Calculated properties

SiH₂Cl adsorbed on the F-precovered (16.9 nm⁻²), Si-terminated (112) surface of tetragonal WSi₂, 1.24 nm² cell by rev-vdW-DF2 (remark: the surface itself rearranges; the layer rearranges into a lower form than its reference; the layer has a lower arrangement that the search missed; may include a further rebuilding of the surface) -> minimum Si-Si bond length between adsorbate and surface 2.38 Å, maximum Si–H bond distance in the adsorbate 1.49 Å, adsorbate Si–Cl bond length 2.06 Å